First-principles data

According to r2SCAN with HSE06 band edges, the Zn_Dy defect in cubic dysprosium oxide [Ia-3] (8a site at x = 0, y = 0, z = 0, growth conditions giving the lowest defect formation energy) has a formation energy at the VBM for charge state -1 of 3.81 eV. According to HSE, a chemically disordered alloy of Ge0.5V0.5O2 [P42/mnm] has a calculated VBM–CBM gap of 2.1 eV. At the r2SCAN with HSE06 band edges level, interstitial H in CaCo2O4 [Pnma] shows a zero-phonon transition energy for hole capture by the q = 0 defect of 2.09 eV, a dFC (hole capture, initial charge state 0) of 0.34 eV, a mean phonon energy of the q → q + 1 hole-capture transition with q = 0 of 54 meV, a lower bound on the electron–phonon coupling strength (Huang–Rhys S) for hole capture at defect charge 0 of 6.2, a classical activation energy for non-radiative capture of a hole by the defect with charge 0 of 2.27 eV and a PL band maximum ħω_max for radiative capture of a VBM hole in charge state 0 of 1.75 eV. At the r2SCAN+U level, the (100) surface of murdochite-type Ni6MnO8 [Fm-3m] (ending in Ni2MnO4 over O, from the bulk band edges) shows an ionization potential of 6.0 eV. At the r²SCAN level, the (001) surface of TiAl2 [I41/amd] (ending in Al over Ti) shows a surface formation energy of 1.7 J m-2. At the r2SCAN+rVV10 with HSE06 band edges level, the V_Cd defect in tetragonal ZnCd2Hg2Se5 [I-4m2] (in the growth limit that most favours this defect) (remark: further charges may be stable) shows a defect formation energy with EF halfway between the VBM and CBM of 1.51 eV. At the r2SCAN with HSE06 band edges level, the V_Sr defect in orthorhombic Al6Sr2O11 [Pnnm] (4g site at (0.04, 0.15, 0), under growth conditions most favorable to the defect) (remark: further charges may be stable) shows a defect formation energy with EF halfway between the VBM and CBM of 0.74 eV. At the r²SCAN level, the V_Hf–Ti_Hf complex in tetragonal hafnium silicate [I41/amd] shows a metastable (-/0) defect level above the top of the valence band of 0.92 eV, a metastable (2-/-) defect level above the top of the valence band of 0.82 eV and a metastable (3-/2-) defect level above the top of the valence band of 1.30 eV. According to HSE, the Li_Cd defect in hexagonal cadmium telluride has a (-/0) defect level above the top of the valence band of 0.07 eV and a (-/0) defect level below the bottom of the conduction band of 1.54 eV. As measured, CdTe (F-43m) has a defect level above the valence band of 58 meV (for Li, shallow acceptor, Cd site). At the r²SCAN level, a (10-2) slab of monoclinic cesium lanthanum sulfate [P21/c] (terminated by O over O, O and SO, from the bulk band edges) shows an ionization potential of 7.8 eV. At the r2SCAN+rVV10 level, a (100) slab of tetragonal Sc5Te4 [I4/m] (terminated by Te over Sc) shows a local moment on the scandium atoms nearest the surface of 0.41 μB. According to r²SCAN, a (10-11) slab of hcp aluminum [P63/mmc] (terminated by Al over Al) has a mean in-plane tensile surface stress of 2.1 N/m.